First-principles data

DFT-LDA predicts that TiZrSi in No. 129 (remark: doubtful: it includes the strain energy of another functional's geometry) has a structural energy difference relative to the P6̄2m form of 14.84 meV per atom.
HSE06 hybrid DFT predicts that ordered Mg₀.₂Cd₀.₂Zn₀.₆Te in No. 160 has a computed bandgap of 2.00 eV.